formula	space group	system	functional	remark	result
gaseous CoOF2	-	name: difluorooxocobalt	ωB97M-V//ωB97X-D3(BJ)	not checked against measurements; unsure, as CCSD(T) disagrees; spin-contaminated; lacks the spin-orbit correction	ionization energy (adiabatic) 11.74 eV
D023 Al3Zr	-	DFT-r2SCAN optimised crystal structure	PBEsol + Boltzmann transport with a constant mean free path	not checked against measurements	three-axis average of the transverse orbital MR at a field-mean free path product of 100 T nm 1.2 %; three-axis average of the transverse orbital MR at a field-mean free path product of 1000 T nm 42 %; orbital magnetoresistance with field parallel to current (average of three axes, B times mean free path = 100 T nm) 0.57 %; orbital magnetoresistance with field parallel to current (average of three axes, B times mean free path = 1000 T nm) 20 %
In-Ga-Zn oxide (amorphous, 2:1:3 metal atomic ratio)	-	Zn atom (neighbours O at 1.88, 1.91, 1.94 and 2.12 Å; nearest metal Ga at 2.88 Å; 2.39 Å from the defect) at interstitial H (charge +1; as a hydroxyl; nearest metals Zn at 2.4 Å, Zn at 2.4 Å, In at 2.7 Å, In at 2.8 Å and In at 2.8 Å)	DFT (r2SCAN)	not checked against measurements; a learned potential made the glass; without the cell's charged background, about 0.2 eV higher per unit of positive charge; with the core hole its sign may differ	initial-state zinc 1s core-electron binding energy minus its mean value in the film without defects 0.15 eV; initial-state Zn 1s core-level binding energy shift relative to the same atom in the defect-free structure 0.48 eV
second transition state in the aqueous cleavage of the Ge-H bond of GeF3-H by F⁻	-	3 further explicit waters, etchant at 1 mol/L, associative path; at this point: Ge-F forms, Ge-H breaks and 3 H transfers	ωB97M-V/SMD//B3LYP-D4	-	Wiberg bond order (WBO) of the germanium–hydrogen bond to the leaving group 0.33; IAO partial charge of the central Ge 1.77 e; IAO charge on the leaving H -0.17 e; WBI of the forming Ge–F bond 0.47
amorphous indium zinc oxide with an atomic In:Zn ratio of 2:1	-	O atom (bonded to 4 In at 2.09 to 2.23 Å), quenched structure 2, no defects	LAK on r2SCAN geometries	such values missed their lab check; a learned potential made the glass	¹⁷O quadrupolar coupling constant C_Q 1.38 MHz
As in place of one Ti atom 4.7 Å below the Si-terminated C54-TiSi2(111) surface	-	axes a < b < c	RPBE on rescaled rev-vdW-DF2 geometries	the same calculation in rev-vdW-DF2 missed its lab check on pure metals; the clean surface is partly reconstructed	energy change on replacing one titanium atom with arsenic drawn from gaseous AsH3 less 3/2 H2, the removed atom going to solid titanium 3.85 eV
Au1 H3 Ti3	Pm-3n	DFT-r2SCAN optimised crystal structure	DFT (PBEsol)	-	ballistic-limit conductance per cross-sectional area, current crossing the (001) plane 0.493 ×10¹⁵ S/m²; ballistic-limit conductance per cross-sectional area, current crossing the (110) plane 0.488 ×10¹⁵ S/m²; ballistic-limit conductance per cross-sectional area, current crossing the (111) plane 0.515 ×10¹⁵ S/m²
bare CuO(111)	-	ligand transfer O* + NbF5 → O-NbF4* + F*, which hands F to a top Cu atom (originally bonded to 3 O), 1.39 nm² cell	transition-state theory on r2SCAN+rVV10	not checked against measurements; a higher saddle may lie on the way; r2SCAN+rVV10 distorts this crystal's cell	log10 of the rate constant (s⁻¹) from the adsorbed state at 150 °C 6.3; log10 of the rate constant (s⁻¹) from the adsorbed state at 250 °C 7.4; log10 of the rate constant (s⁻¹) from the adsorbed state at 350 °C 8.2
wurtzite AlN with Gd on 8.33% of the cation sites	-	(0001) film at +2% biaxial strain, one quasi-random Al44Gd4N48 cell, single domain	r2SCAN+rVV10	this method missed its lab check	substrate-clamped piezoelectric constant d33,f in the out-of-plane direction 6.99 pm/V
gaseous ZrH2	-	-	PBE0-D3(BJ)	a ground state's spin is unsure	E(BS singlet) − E(triplet) 15.0 kJ/mol
reaction Ti(CH3NCH2)* → Ti* + CH3NCH2* on Si-terminated TiSi(210) (axes b < c < a)	-	-	harmonic transition-state theory on RPBE//rev-vdW-DF2	-	lg(k_fwd/s⁻¹) at 200 °C -0.6; lg(k_fwd/s⁻¹) at 300 °C 1.8; lg(k_fwd/s⁻¹) at 400 °C 3.5; common logarithm of the rate constant of the back reaction in s⁻¹ per site, at 300 °C and unit coverages 10.1
In-Ga-Zn oxide (amorphous, 3:2:1 metal atomic ratio)	-	O atom (bonded to 2 In and 1 Ga; 3.00 Å from the defect) at an O vacancy holding one H (charge -1; as H on metal; the missing O was bonded to 2 In, 1 Ga and 1 Zn; nearest metals Ga at 2.1 Å, In at 2.1 Å, Zn at 2.4 Å, In at 2.5 Å and In at 3.6 Å)	DFT (r2SCAN)	not checked against measurements; a learned potential made the glass; metals trap two of the electrons, and in HSE06 such forms are almost never as stable as charge +1; includes a lasting rearrangement of the glass; without the cell's charged background, about 0.2 eV higher per unit of positive charge; with the core hole its sign may differ	initial-state oxygen 1s core-electron binding energy minus its mean value in the film without defects 0.01 eV; initial-state O 1s core-level binding energy shift relative to the same atom in the defect-free structure -0.33 eV